Calculated properties

Formula & Space group & System & Functional & Longest Ti bond length in the first coordination shell [Å] & Strain averaged over the two transverse directions [%] \\
\hline
Zr2Ti3N5 & C2/m & +3% uniaxial strain along [001] & DFT-r2SCAN & 2.253 & -0.754 \\